orthorhombic Li2Sn3O7 (Pnma) by r2SCAN+rVV10 -> net spin moment 0.00 μ_B/atom